Computed values

At the GGA-PBE level, C38-type MnAlGe shows a density of electronic states g(E) within roughly 0.2 eV on either side of the Fermi level of 0.502 states/eV per atom, a degree of spin polarisation around E_F of -43.86 % and a largest local magnetic moment (spin contribution) of 1.794 μ_B. When it is measured, the ordered moment is 1.7 μB (Cu2Sb type, for Mn, M(I) site).

At the GGA-PBEsol level, Sc₂AlN₃ in Cmc2₁ shows a computed largest eigenvalue gap in the neighborhood of the Fermi level of 0.707 eV and a computed highest occupied to lowest unoccupied eigenvalue gap of 0.707 eV.